First-principles data

Formula & Symmetry & Case & Theory & out-of-plane strain normal to (001) [%] \\
\hline
HfZrNbN3 & Imm2 & -0.8% biaxial strain in the (001) plane & PBE & 0.704 \\
CoAgAl2 & P4/mmm, #123 & -3% (001) biaxial strain & PBEsol & 4.717 \\
tetragonal BaNi2As2 & - & +1.5% (001) biaxial strain & PBEsol & -2.113 \\
Co2NiCu2Al5 & P4mm, #99 & +1.5% (001) biaxial strain & PBEsol & -1.780 \\
MgZnO2 & P-4m2, #115 & -0.75% (001) biaxial strain & PBE & 1.124 \\
cesium lithium lanthanum chloride (Cs2LiLaCl6) & P4/mmm, #123 & -2% (001) biaxial strain & PBE & 0.974 \\
InSc2AlN4 & P-4m2, #115 & +1.5% (001) biaxial strain & PBEsol & -2.626 \\
Ti2Ru4IrAl3 & P4mm & -0.8% biaxial strain in the (001) plane & PBEsol & 0.612 \\